Computed values

Calculations on a Pd_Pt center in Ga2Zn2Pt2Mg [#166] (1 of 8 replaced) with rev-vdW-DF2 yield an electronic density of states near the Fermi level (within about 0.4 eV) of 0.270 states/eV per atom.

With DFT-HSE06, we obtain for a V_Mg⁰ center (next to 6 Al, 1 Ba and 7 Mg) in Al5Mg7Ba [#8] (26-atom supercell) an electronic density of states near the Fermi level (within about 0.4 eV) of 0.351 states/eV per atom.

Calculations on a Pt_Ag center (11-fold site) in Ag7Au2 [#189] (1 of 21 replaced) with DFT-PBEsol yield an electronic density of states near the Fermi level (within about 0.4 eV) of 0.294 states/eV per atom.

With BEEF-vdW, we obtain for an As_P center in CoTa4P [#124] (1 of 4 replaced) an electronic density of states near the Fermi level (within about 0.4 eV) of 0.738 states/eV per atom.

With DFT-PBEsol, we obtain for Y substituting for Sn in α-Sn [Fd-3m] (1 in 32) (remark: doubtful) an electronic density of states near the Fermi level (within about 0.4 eV) of 0.226 states/eV per atom.

Calculations on a Si_i⁰ center in LaSrSi3 [#63] (30-atom supercell) with DFT-PBEsol yield an electronic density of states near the Fermi level (within about 0.4 eV) of 0.520 states/eV per atom.

Calculations on a V_Pt⁰ center (next to 4 Cu and 8 Pt) in InCuPt6 [#123] (32-atom supercell) with DFT-HSE06 (remark: doubtful: the average over energy may be far from the value at the Fermi level itself, and can even change the other way) yield an electronic density of states near the Fermi level (within about 0.4 eV) of 0.585 states/eV per atom.

With optB88-vdW, we obtain for Br substituting for S (next to 3 Nb) in NbPtS4 [P-3m1] (1 in 16) an electronic density of states near the Fermi level (within about 0.4 eV) of 0.333 states/eV per atom.

With DFT-r2SCAN, we obtain for a Cu_Co center in GaCoGe [#129] (1 of 8 replaced) an electronic density of states near the Fermi level (within about 0.4 eV) of 0.347 states/eV per atom, a spin polarization ratio near the Fermi energy of 0.70 %, a net μ_spin per cell of 4.429 Bohr magnetons and a maximum spin magnetic moment on a single atom of 0.792 Bohr magnetons.

With DFT-r2SCAN, we obtain for a V_Zr⁰ center (14-fold site) in Zr4O [#148] (30-atom supercell) an electronic density of states near the Fermi level (within about 0.4 eV) of 0.709 states/eV per atom.

With DFT-HSE06, we obtain for Sr2LaF8 [Immm] an electronic density of states near the Fermi level (within about 0.4 eV) of 0.233 states/eV per atom.

Calculations on Co3MnHf2 [#166] with HISS yield an electronic density of states near the Fermi level (within about 0.4 eV) of 0.379 states/eV per atom, a spin polarization ratio near the Fermi energy of 0.54 % and a maximum spin magnetic moment on a single atom of 3.516 Bohr magnetons.

Calculations on a Cd_Ga center in GaMo2TiC2 [#194] (1 of 8 replaced) with DFT-r2SCAN yield an electronic density of states near the Fermi level (within about 0.4 eV) of 0.408 states/eV per atom.

With DFT-PBEsol, we obtain for a La_Eu center in melilite-type MgEu2Si2O7 (1 of 8 replaced) an electronic density of states near the Fermi level (within about 0.4 eV) of 0.541 states/eV per atom, a spin polarization ratio near the Fermi energy of 60.49 %, a net μ_spin per cell of 49.45 Bohr magnetons and a maximum spin magnetic moment on a single atom of 6.795 Bohr magnetons.

With DFT-PBEsol, we obtain for Sr substituting for Ca (4-fold site) in Ca5Ga3 [Fmmm] (1 in 20) an electronic density of states near the Fermi level (within about 0.4 eV) of 0.852 states/eV per atom.

With DFT-PBEsol, we obtain for a Pb_In center in In2Zr9Sc [#123] (1 of 4 replaced) an electronic density of states near the Fermi level (within about 0.4 eV) of 1.148 states/eV per atom.

Calculations on a W_Ta⁰ center in W6NbTa [#65] (32-atom supercell) with DFT-r2SCAN yield an electronic density of states near the Fermi level (within about 0.4 eV) of 0.383 states/eV per atom.

With DFT-PBEsol, we obtain for Pb6Pd2SrBa [#38] an electronic density of states near the Fermi level (within about 0.4 eV) of 0.384 states/eV per atom, a Voigt–Reuss–Hill shear modulus of 12.40 GPa, a VRH Young's modulus of 34.56 GPa, a maximum zone-centre vibrational frequency of the computational cell of 161.9 cm-1, a mixing energy relative to SrPdPb3 and BaPdPb3 in the I4mm structure of 0.159 meV/atom and a Poisson's ratio (Voigt–Reuss–Hill average) of 0.394.

Calculations on a Nb_Ti center in Ga4Ti2Tb [#139] (1 of 8 replaced) with DFT-r2SCAN yield an electronic density of states near the Fermi level (within about 0.4 eV) of 0.669 states/eV per atom, a spin polarization ratio near the Fermi energy of -26.75 %, a net μ_spin per cell of 30.73 Bohr magnetons and a maximum spin magnetic moment on a single atom of 5.946 Bohr magnetons.

Calculations on Y6CaSe8 [#225] with MS0 (remark: doubtful) yield an electronic density of states near the Fermi level (within about 0.4 eV) of 0.390 states/eV per atom.

Calculations on a Li_Ca center in Cu2CaO3 [#59] (1 of 8 replaced) with DFT-r2SCAN yield an electronic density of states near the Fermi level (within about 0.4 eV) of 0.255 states/eV per atom.

Calculations on a Ba_Sr center in SnPt3Sr2 [#166] (1 of 8 replaced) with DFT-r2SCAN yield an electronic density of states near the Fermi level (within about 0.4 eV) of 0.429 states/eV per atom.

Calculations on a Bi_Se center (next to 1 Mo and 2 V) in VMoSe4 [#51] (1 of 16 replaced) with DFT-r2SCAN yield an electronic density of states near the Fermi level (within about 0.4 eV) of 0.380 states/eV per atom, a spin polarization ratio near the Fermi energy of -21.43 %, a net μ_spin per cell of 4.507 Bohr magnetons and a maximum spin magnetic moment on a single atom of 1.280 Bohr magnetons.

With WC, we obtain for CoIr3 [#47] an electronic density of states near the Fermi level (within about 0.4 eV) of 1.128 states/eV per atom, a spin polarization ratio near the Fermi energy of -5.93 % and a maximum spin magnetic moment on a single atom of 1.137 Bohr magnetons.

Calculations on Zn substituting for Co (site 1 of 6) in Co6Ni7Cu [P3m1] (16.7% Zn) with DFT-PBEsol yield an electronic density of states near the Fermi level (within about 0.4 eV) of 1.101 states/eV per atom, a spin polarization ratio near the Fermi energy of -53.86 %, a net μ_spin per cell of 11.66 Bohr magnetons and a maximum spin magnetic moment on a single atom of 1.736 Bohr magnetons.

Calculations on a neutral Cu-on-Cr antisite in CuCr2O4 [Fd-3m] (28-atom cell) with DFT-r2SCAN (remark: doubtful) yield an electronic density of states near the Fermi level (within about 0.4 eV) of 0.462 states/eV per atom, a spin polarization ratio near the Fermi energy of 99.18 %, a net μ_spin per cell of 15 Bohr magnetons and a maximum spin magnetic moment on a single atom of 2.447 Bohr magnetons.

Calculations on a N_C⁰ center (next to 6 Nb) in WNb6C2N5 [#1] (28-atom supercell) with r2SCAN+D3(BJ) yield an electronic density of states near the Fermi level (within about 0.4 eV) of 0.233 states/eV per atom.

Calculations on a Lu_V center in tetragonal rutile VO2 (1 of 8 replaced) with r2SCAN-L yield an electronic density of states near the Fermi level (within about 0.4 eV) of 0.411 states/eV per atom, a spin polarization ratio near the Fermi energy of 95.11 %, a net μ_spin per cell of 6 Bohr magnetons and a maximum spin magnetic moment on a single atom of 1.064 Bohr magnetons.

Calculations on Pd substituting for Co in Ti2CoGa [P4/mmm] (1 in 8) with HSE12 yield an electronic density of states near the Fermi level (within about 0.4 eV) of 0.408 states/eV per atom.

Calculations on Co3Nb2Ge [#194] with DFT (LDA) yield an electronic density of states near the Fermi level (within about 0.4 eV) of 1.203 states/eV per atom.

With rMS-RPBEl, we obtain for a Zr_V⁰ center (next to 8 Si, 2 Ti and 2 V) in V2Ti3ZrSi6 [#6] (24-atom supercell) an electronic density of states near the Fermi level (within about 0.4 eV) of 0.592 states/eV per atom.

Calculations on an As_Ge center in Au2CaGe2 [#139] (1 of 10 replaced) with DFT-HSE06 yield an electronic density of states near the Fermi level (within about 0.4 eV) of 0.246 states/eV per atom.